Simulation summary

formula & space group & case & method & remark & result & experimental value \\
\hline
indium mononitride(11-20) & - & 7.1 Å film & PW91 & - & electron affinity (EA) 4.84 eV & InN (P63mc): electron affinity = 5.8 eV \\
orthorhombic IrNi$_2$Au & Pmmm & - & PBE & - & lowest q = 0 optical phonon frequency ν$_{opt}$ (minus sign if imaginary) 79.37 cm^-1 & - \\
1T-platinum(IV) selenide & P-3m1 & neutral platinum interstitial ($\mathrm{Pt_{i}}$), under -1.5% of biaxial strain in the (0001) plane, 27-atom cell & r2SCAN+rVV10 & - & DOS near E$_F$ (about ±0.4 eV) 0.337 states/eV per atom & - \\
trigonal Mg$_2$ZnS$_3$ & P-3m1 & - & PBE+D3 & - & computed maximum bandgap in the neighbourhood of the Fermi energy 1.730 eV; computed electronic gap between occupied and empty levels 1.730 eV & - \\
monoclinic WGeSi(010) & Cm & 6.9 Å film & PBEsol & - & average nearest-neighbour interatomic distance 2.542 Å; extent of the slab's atomic coordinates along the surface normal 5.101 Å; min. internuclear distance 2.484 Å & - \\
rhombohedral GeSb$_2$Se$_2$Te$_2$ & R3m & neutral tellurium vacancy ($\mathrm{V_{Te}}$) (3-fold site), 28-atom cell & rev-vdW-DF2 & - & computed maximum bandgap in the neighbourhood of the Fermi energy 0.302 eV; computed electronic gap between occupied and empty levels 0.302 eV & - \\
tetragonal IrMn(110) & P4/mmm & 9.2 Å film & LDA & doubtful & DOS near E$_F$ (about ±0.2 eV) 1.160 states/eV per atom; spin polarization near E$_F$ -1.27 %; maximum spin magnetic moment on a single atom 3.181 μB & - \\
YTaSe6 & Pm & - & PBE+D3(BJ) & - & DOS near E$_F$ (about ±0.2 eV) 0.242 states/eV per atom & - \\